Calculated properties

B1 O20 P5 Pb6 [P-4] by r2SCAN meta-GGA => energy above the convex hull 0.0 meV/atom, cohesive energy per atom 5.17 eV/atom, ρ 6.12 g cm⁻³, formation enthalpy with spin-orbit coupling -2.079 eV/atom
Ca1 Cd1 O4 Si1 [Pnma] by r2SCAN meta-GGA => energy above the convex hull 0.0 meV/atom, cohesive energy per atom 5.46 eV/atom, ρ 4.30 g cm⁻³